Calculated properties

AgGaSe2 (AGSe) (P-4m2) / PET-MAD-S 1.6 (machine-learned potential) / formation energy per atom -0.52 eV/atom; vs experimental value: AgGaSe2 (I-42d): formation enthalpy = -239.4 kJ/mol, or -0.6203 eV/atom (298 K, EMF)
ordered Mg0.5Cd0.5PbP2 (I-4) / r2SCAN+rVV10 / formation energy per atom -0.08 eV/atom
K2MoF5 (P4/mmm) / TPSS (remark: not the ground state; doubtful: it includes the strain energy of another functional's geometry) / formation energy per atom -2.51 eV/atom
LaPdPb2Si (I4mm) / TM / formation energy per atom -0.44 eV/atom